{"compound": "FrK3F4", "space_group": "Cmmm", "method": "PET-MAD-S 1.6 (machine-learned potential)", "bulk modulus [GPa]": 32}
{"compound": "EuAgSeF", "space_group": "P4/nmm", "method": "DFT-r2SCAN", "formation energy [eV per atom]": -2.22}